Computed values

DFT-PBEsol predicts that a (11-20) film of Au2InSn (about 8 Å thick (on the ordered crystal's own axes)) has a density of states within about 0.2 eV of the Fermi level of 0.390 states/eV per atom. DFT (LDA) predicts that the (11-20) facet of titanium cobalt sulfide (Ti₃CoS₆) in R-3, rhombohedral (5.7 Å film) has a density of states within about 0.2 eV of the Fermi level of 0.561 states/eV per atom. DFT (LDA) gives the (100) facet of uranium palladium germanide (UPd₂Ge₂) in I4/mmm, tetragonal (4.1 Å film) (remark: not the ground state) a density of states within about 0.2 eV of the Fermi level of 2.156 states/eV per atom and a spin polarisation near the Fermi level of 67.85 %. DFT (LDA) gives the (100) intermetallic Ti₄Co surface in I4/m, tetragonal (10.5 Å film) a density of states within about 0.2 eV of the Fermi level of 1.288 states/eV per atom. r2SCAN+D4 predicts that the (0001) Sm-type lithium surface (14.9 Å film) has a density of states within about 0.2 eV of the Fermi level of 0.492 states/eV per atom. DFT-r2SCAN predicts that ScPt2Si in Cmcm has a density of states within about 0.2 eV of the Fermi level of 0.259 states/eV per atom. DFT-r2SCAN gives the (110) surface of Co5GeSi4 in P4/m (18.1 Å film) a density of states within about 0.2 eV of the Fermi level of 0.423 states/eV per atom. DFT-PBEsol predicts that the (100) YCuBC surface in P4/nmm, tetragonal (3.5 Å film) (remark: doubtful) has a density of states within about 0.2 eV of the Fermi level of 0.426 states/eV per atom. DFT-PBEsol predicts that a slab cut parallel to the (101) plane of intermetallic Hf₃Ru₂Pd (about 12 Å thick ({310} on the underlying cubic axes), with Fe for the outermost Ru) has a density of states within about 0.2 eV of the Fermi level of 0.716 states/eV per atom, a spin polarisation near the Fermi level of 1.54 % and a largest spin moment on one atom of 0.504 μB. DFT-r2SCAN predicts that the (10-10) facet of barium chromium sulfide (BaCrS₃) in P6₃/mmc, hexagonal (11.4 Å film) has a density of states within about 0.2 eV of the Fermi level of 0.538 states/eV per atom, a spin polarisation near the Fermi level of 83.72 % and a largest spin moment on one atom of 2.379 μB. DFT-r2SCAN predicts that the (100) surface of Y2Pd2Ga in P4/mbm (11.2 Å film) has a density of states within about 0.2 eV of the Fermi level of 0.581 states/eV per atom. DFT-r2SCAN gives the (010) intermetallic Rh₂CuAl₈ surface in C2/m, monoclinic (6.8 Å film) a density of states within about 0.2 eV of the Fermi level of 0.453 states/eV per atom. rVV10 gives intermetallic MgYPdAg in F-43m, cubic a density of states within about 0.2 eV of the Fermi level of 0.653 states/eV per atom and a mean Fermi velocity of 5.883 10⁵ m/s. DFT-PBEsol gives Heusler NbCo₂Ga a density of states within about 0.2 eV of the Fermi level of 0.340 states/eV per atom, a mean Fermi velocity of 3.110 10⁵ m/s, a spin polarisation near the Fermi level of 50.27 % and a largest spin moment on one atom of 1.014 μB. rMS-RPBEl predicts that the (100) surface of HfZrN2 in Pmmn (14.1 Å film) has a density of states within about 0.2 eV of the Fermi level of 0.394 states/eV per atom. DFT-PBEsol gives indium gold antimonide (InAu₂Sb) in P-6m2, hexagonal a density of states within about 0.2 eV of the Fermi level of 0.335 states/eV per atom and a mean Fermi velocity of 9.639 10⁵ m/s. r2SCAN+SOC gives the (110) intermetallic Sc₂Au₃Ag surface in P4mm, tetragonal (5.0 Å film) a density of states within about 0.2 eV of the Fermi level of 0.773 states/eV per atom. DFT-r2SCAN predicts that the (001) La₂IrRhB₂N₂ surface in P-4m2, tetragonal (22.5 Å film) has a density of states within about 0.2 eV of the Fermi level of 0.219 states/eV per atom. DFT (LDA) predicts that intermetallic Pt₈In in I4/mmm, tetragonal has a density of states within about 0.2 eV of the Fermi level of 0.999 states/eV per atom. DFT-HSE06 gives the (110) intermetallic LaYAgZn surface in P4mm, tetragonal (5.1 Å film) a density of states within about 0.2 eV of the Fermi level of 0.973 states/eV per atom. DFT-HSE06 predicts that a slab cut parallel to the (001) plane of intermetallic LaRhAl₂ (about 11 Å thick (on the ordered crystal's own axes)) has a density of states within about 0.2 eV of the Fermi level of 0.500 states/eV per atom. DFT-r2SCAN predicts that a slab cut parallel to the (110) plane of intermetallic VPt₈ (about 12 Å thick, with Pd for the outermost Pt) has a density of states within about 0.2 eV of the Fermi level of 1.063 states/eV per atom. HSEsol predicts that the (110) intermetallic Ti₂PdCu₂ surface in P4/nmm, tetragonal (9.0 Å film) has a density of states within about 0.2 eV of the Fermi level of 0.487 states/eV per atom. DFT-HSE06 predicts that the (010) surface of Mn2Co3Al in Cmmm (17.8 Å film) has a density of states within about 0.2 eV of the Fermi level of 0.348 states/eV per atom, a spin polarisation near the Fermi level of -4.68 % and a largest spin moment on one atom of 3.902 μB. DFT-r2SCAN gives a slab cut parallel to the (100) plane of intermetallic TiPd₂Sn (about 8 Å thick ({110} on the underlying tetragonal axes)) a density of states within about 0.2 eV of the Fermi level of 0.989 states/eV per atom. DFT-PBEsol predicts that intermetallic RuPdGa₂ in Fm-3m, cubic has a density of states within about 0.2 eV of the Fermi level of 0.415 states/eV per atom, a mean Fermi velocity of 5.015 10⁵ m/s, a shear modulus (Hill average) of 58.88 GPa, a Young's modulus (Hill average) of 160.6 GPa, an elastic constant C11 of 245.2 GPa and an elastic constant C12 of 170.9 GPa. MS-PBEl gives the (010) B19′ TiPd surface (13.6 Å film) a density of states within about 0.2 eV of the Fermi level of 1.168 states/eV per atom. DFT-PBEsol predicts that the (100) SrFe₂NAs surface in Cmcm, orthorhombic (3.9 Å film) has a density of states within about 0.2 eV of the Fermi level of 0.946 states/eV per atom. DFT-r2SCAN predicts that the (100) facet of rhodium zinc antimonide (Rh₄Zn₃Sb) in I4/mmm, tetragonal (4.3 Å film) has a density of states within about 0.2 eV of the Fermi level of 0.731 states/eV per atom. DFT (LDA) gives intermetallic Hf₃RuPd₂ in P4/mmm, tetragonal a density of states within about 0.2 eV of the Fermi level of 0.695 states/eV per atom. HISS predicts that a slab cut parallel to the (010) plane of vanadium hafnium niobium carbide (VHf₃NbC₅) (about 9 Å thick (on the ordered crystal's own axes), with W for the outermost Nb) has a density of states within about 0.2 eV of the Fermi level of 0.203 states/eV per atom. LDA (VWN) gives an isolated sheet of Ge₃Te₄ in R-3m, rhombohedral (2 layers) (remark: doubtful) a density of states within about 0.2 eV of the Fermi level of 0.622 states/eV per atom.